Calculated properties

1. UPd2Ga3 in P6/mmm: LDA+SOC (remark: not the ground state) near-Fermi-level density of states (DOS, window half-width ≈ 0.2 eV) 1.310 states/eV per atom, largest on-site spin moment 1.426 Bohr magnetons, maximum on-site orbital magnetic moment (absolute value) 2.477 Bohr magnetons; vs expt.: UPd2Ga3 (BaB2Pt3 type, P63/mmc): ordered moment = 0.5 μB (for U, neutron diffraction)
2. La3Cd4 in Immm, on the lattice of La3Ga4: DFT (PBEsol) near-Fermi-level density of states (DOS, window half-width ≈ 0.2 eV) 1.374 states/eV per atom
3. VNb2CN2 in P-3m1: DFT (r2SCAN) (remark: doubtful: a missing or small moment may come from starting with too little spin, or none) ρ_calc 7.476 g cm⁻³, average nearest-neighbour interatomic distance 2.145 Å, lattice constant a 3.073 Å, unit-cell parameter c 7.514 Å, avg. NN distance at the V site (6 neighbors) 2.108 Å
4. CeScNi2Bi2 in P-4m2: PET-OMat-S (machine-learned potential) elastic stiffness constant C44 32.13 GPa, νH 0.274, polycrystalline P-wave velocity 3.912 km/s, isotropic aggregate VS 2.184 km/s, Debye temperature from elastic constants 257.1 K
5. Pt8Ge in I4/mmm: OFR2 (remark: doubtful: it includes the strain energy of another functional's geometry) formation energy from the elements -0.09 eV atom⁻¹
6. AgCd2GaSe4 in Cm, -1% biaxial strain in the (010) plane: DFT (r2SCAN) lattice constant a 15.29 Å, lattice parameter b 4.244 Å, unit-cell parameter c 7.335 Å, ρ_calc 5.581 g cm⁻³, average nearest-neighbour interatomic distance 2.506 Å, d_min(Ga–first shell) 2.367 Å; vs expt.: unstrained AgCd2GaSe4 (orthorhombic wurtzite superstructure): density = 5.763 g/cm³ (calculated from lattice parameters)
7. Hf3SnS5Se3 in P3m1: TM reciprocal of the direction-averaged inverse hole effective mass 0.579 mₑ
8. La3CoAlS7 in P6_3, no spin: DFT (r2SCAN) computed electronic band gap 0.00 eV
9. C4H2N2O4 in P2_1/c, at 3 GPa: r²SCAN+D3(BJ) (remark: without LO-TO splitting) highest Γ-point phonon frequency 3247 cm⁻¹
10. MoWN4 in P-6m2, +3% biaxial strain in the (11-20) plane, other dimensions held: DFT (r2SCAN) computed electronic band gap 0.93 eV
11. InGaAl8As4P6 in Pm, +1.5% biaxial strain in the (001) plane, other dimensions held: hybrid DFT (HSE06) computed lowest direct band-gap energy E_dir 2.170 eV, strain-induced change in total energy 5.795 meV atom⁻¹, ⟨σ∥⟩ (tension positive) 2.966 GPa
12. In2GaAl2P5 in I-4m2: evGW@r²SCAN computed lowest direct band-gap energy E_dir 2.390 eV